Calculated properties

Q: What does DFT (PBEsol) give for a neutral N vacancy (site 2 of 3) in ZrTi5N6 [P-3m1] (48-atom cell, from the pure elements)?
A: The defect formation energy is 2.92 eV.

Q: What does DFT (PBEsol) give for the neutral Pb vacancy (6-fold site) in shandite-type Rh₃Pb₂Se₂ (28-atom supercell, referenced to the pure elements)?
A: The defect formation energy is 1.76 eV.

Q: What does optB88-vdW give for the neutral Ge vacancy (site 2 of 2) in trigonal Ge₂InSbTe₅ [P3m1, #156] (36-atom supercell, referenced to the pure elements) (remark: doubtful: it includes the strain energy of another functional's geometry)?
A: The defect formation energy is 0.74 eV.

Q: What does DFT (PBEsol) give for the neutral S vacancy (site 3 of 4) in trigonal WMo₃S₄Se₄ [P3m1, #156] (36-atom supercell, referenced to the pure elements) (remark: doubtful: it includes the strain energy of another functional's geometry)?
A: The defect formation energy is 3.30 eV.

Q: What does DFT (PBEsol) give for a neutral Ti interstitial in WTiC2 [P-6m2] (32-atom cell, from the pure elements)?
A: The defect formation energy is 2.33 eV.

Task: estimate the DFT-LDA result for a neutral Li interstitial in WMoS4 [P-6m2] (24-atom cell, from the pure elements) (remark: doubtful: it includes the strain energy of another functional's geometry).
Answer: defect formation energy -0.53 eV

Task: estimate the DFT (PBEsol) result for a neutral Si vacancy (site 2 of 2) in alpha-Si3N4 [P31c] (28-atom cell, N-rich) (remark: doubtful: it includes the strain energy of another functional's geometry).
Answer: defect formation energy 8.40 eV

Q: What does DFT (PBEsol) give for the neutral S vacancy (next to 4 N, 4 S and 5 Ta) in tetragonal Ta₄N₄SeS₃ [I4mm, #107] (24-atom supercell, referenced to the pure elements)?
A: The defect formation energy is 1.66 eV.

Q: What does r2SCAN meta-GGA give for a neutral As-on-Ru antisite defect in löllingite-type ruthenium diarsenide (Ru-rich limit, 24-atom supercell)?
A: The defect formation energy is 5.06 eV.

Q: What does DFT-LDA give for the neutral N vacancy in cubic scandium nitride [Fm3̄m, #225] (N-rich limit, 32-atom supercell)?
A: The defect formation energy is 3.99 eV.

Task: estimate the r2SCAN meta-GGA result for the neutral C vacancy (site 2 of 3) in rhombohedral HfZr₃C₃N [R3m, #160] (32-atom supercell, referenced to the pure elements).
Answer: defect formation energy 2.00 eV

Task: estimate the DFT (PBEsol) result for the neutral Ti vacancy (site 3 of 5) in monoclinic Hf₂Ti₅IrSi₈ [Pm, #6] (32-atom supercell, referenced to the pure elements).
Answer: defect formation energy 2.91 eV